Simulation summary

Compound; System; Method; Remark; Difference in mean electrostatic potential at the atomic sites (layer 5 minus layer 4, counted from the bottom) [mV]; Number of electrons transferred per unit area from layer 4 to layer 5 above it [×10¹² cm⁻²]
a 5-layer stack of BN in Ab Ca Ac Ba Ab stacking; sites lettered from the bottom, anions in capitals; r2SCAN+rVV10; not checked against measurements; -27.0; 0.14